Simulation summary

| formula | space group | system | method | remark | result | expt. |
|---|---|---|---|---|---|---|
| L12 AuAg3 | Pm-3m, cubic | - | DFT (PBE) | - | density of states within about 0.4 eV of the Fermi energy 0.283 states/eV per atom; Drude plasma energy ħω_p averaged over directions 8.243 eV; product of resistivity and electron mean free path, averaged over directions 9.741 10⁻¹⁶ Ω m²; enthalpy of mixing ΔH_mix with respect to pure Fm-3m gold and Fm-3m silver -45.92 meV/atom | - |
| ScGeBi3Te7 | P3m1 | neutral Bi vacancy (site 2 of 3), 36-atom cell | r2SCAN+rVV10 | - | avg. 1NN radial relaxation around the defect (+ outward, − inward) -0.001 angstrom; greatest distance moved by any host atom 0.196 angstrom | - |
| Sc2PBr3 | P4/mmm | S substituting for P, 1 in 4 | DFT (r2SCAN) | - | density of states within about 0.4 eV of the Fermi energy 0.217 states/eV per atom | - |
| zirconium titanium vanadium nitride (ZrTiVN3) | P3m1, trigonal | (11-20) surface, thickness t = 9.1 Å | DFT (PBEsol) | - | calculated bandgap 0.00 eV | - |
| AlBAs2 | R3m, rhombohedral | (11-20) surface, thickness t = 16.7 Å | HSE06@PBE | - | calculated direct band gap 1.405 eV | - |
| Co-Fe compound CoFe | - | (010)-oriented film, t_film ≈ 10 Å, surface ∥ parent {110}_cubic, outermost Fe → Mn | DFT-LDA | - | magnetic moment 2.21 Bohr magnetons per atom | - |
| HfIr3 | Pm-3m | (111) surface, 9.1 Å film | PBE+SOC | - | work function 4.71 eV | - |
| TiBr3 | R-3 | sheet, 2 layers | r2SCAN+rVV10 | - | magnetic moment 0.25 Bohr magnetons per atom | - |
| monoclinic ZrO2 | P21/c | (001) surface, 10.4 Å film | DFT (PBEsol) | - | electron affinity (EA) 3.50 eV | ZrO2 (phase not stated): electron affinity = 2.4 eV |
| orthorhombic magnesium silicon nitride | Pna21, orthorhombic | (010) surface, thickness t = 16.2 Å | DFT (PBE) | - | E_surf 1.93 J/m^2 | - |
| TiCrC2 | R-3m | Hf substituting for Ti, 1 in 7 | DFT (r2SCAN) | - | doped-site bond distance d_avg, averaged over the 6 nearest neighbours 2.212 angstrom | - |
| c-boron monophosphide | - | (110) surface, thickness t = 9.6 Å | PET-MAD-S 1.6 (machine-learned potential) | - | E_surf 2.14 J/m^2 | - |
| Ti2CO6 | C222, orthorhombic | - | DFT (PBE) | doubtful | electron effective mass m* 1.58 m0 | - |
| indium aluminum nitride (InAlN2) | P3m1, trigonal | (11-20) surface, thickness t = 6.6 Å | DFT (PBE) | - | electron affinity (EA) 4.37 eV | - |
| W-Mo-Al compound WMoAl10 | P312, trigonal | neutral aluminum vacancy (V_Al) (site 4 of 5), 36-atom simulation cell, with respect to the elemental phases | PET-MAD-S 1.6 (machine-learned potential) | - | formation enthalpy 1.65 eV | - |
| hafnium zirconium oxide (HfZr3O8) | Amm2, orthorhombic | - | DFT (r2SCAN) | - | a 3.593 angstrom; lattice constant b 7.183 angstrom; unit-cell parameter c 10.43 angstrom | - |
| indium monoarsenide | - | (110)-oriented film, approximately 9 Å thick, with N on the outermost As sites | HSEsol | - | calculated bandgap 0.18 eV | - |
| monoclinic GeAs | C2/m | sheet, 1 layer | r2SCAN+D3(BJ) | doubtful | electron effective mass m* 0.24 m0 | - |
| β-Si3N4 | P63/m | (0001) surface, 5.8 Å film | DFT-LDA | - | valence band maximum below the vacuum level 6.48 eV | - |
| B2 nickel monoaluminide | - | (110) surface, thickness t = 12.1 Å | EAM (force field) | doubtful: this method may have relaxed the cell to another structure than the given one | E_surf 1.07 J/m^2 | - |
| HfSSe | - | neutral sulfur vacancy (V_S) in a sheet, cell size N_atoms = 36 | DFT-LDA | doubtful | work function 5.04 eV | - |
| GeSi7 | Amm2, orthorhombic | - | DFT (PBEsol) | - | a 3.872 angstrom; lattice constant b 7.732 angstrom; unit-cell parameter c 10.93 angstrom | - |
| indium(II) sulfide | P63/mmc, hexagonal | tin dopant on an indium site (Sn_In), substitution level 1/16 | PBE+D3(BJ) | - | a 3.886 angstrom; unit-cell parameter c 16.18 angstrom; doped-site bond distance d_avg, averaged over the 4 nearest neighbours 2.671 angstrom; volumetric strain based on volume per atom 0.830 % | - |
| barium strontium tin oxide (Ba2SrSn3O9) | P-3m1, trigonal | nitrogen dopant on an oxygen site (N_O) (4-fold site), substitution level 1/18 | BLYP | doubtful: it includes the strain energy of another functional's geometry | substitution energy E_sub 4.61 eV | - |
| Al4Sb3P | P-42m, tetragonal | neutral phosphorus-on-aluminum antisite (P_Al), 32-atom simulation cell, -1% equibiaxial strain parallel to (001) | DFT (PBEsol) | - | avg. 1NN radial relaxation around the defect (+ outward, − inward) 0.051 angstrom; greatest distance moved by any host atom 0.218 angstrom | - |
| ZrN | I4/mmm | - | vdW-DF-cx | - | density of states within about 0.4 eV of the Fermi energy 0.334 states/eV per atom | - |
| alpha-quartz GeO2 | P3121 | (0001) surface, 5.7 Å film | PBE+D3(BJ) | - | electron affinity (EA) 5.67 eV | - |
| orthorhombic platinum monosilicide | - | (010) surface, thickness t = 5.4 Å | DFT (PBEsol) | - | work function 4.89 eV | PtSi (Pnma): work function = 4.97 eV |
| Sn2SSe3 | P3m1, trigonal | - | DFT (r2SCAN) | - | calculated largest spacing between adjacent energy levels near the Fermi level 0.900 eV; calculated highest occupied to lowest unoccupied eigenvalue gap 0.900 eV | - |
| GaIn2P2As | Imm2, orthorhombic | (010) surface, thickness t = 18.3 Å | HSE06@PBE | - | electron affinity (EA) 3.73 eV | - |
| scandium aluminum indium oxide (ScAlIn2O6) | R3, rhombohedral | - | DFT (PBEsol) | - | a 5.289 angstrom; unit-cell parameter c 14.00 angstrom | - |
| B20 ruthenium monosilicide | - | (001) surface, thickness t = 7.0 Å | DFT (PBEsol) | - | avg. NN distance rNN 2.419 angstrom; slab thickness d between the centres of the outermost atoms 5.430 angstrom; minimum interatomic distance 2.409 angstrom | - |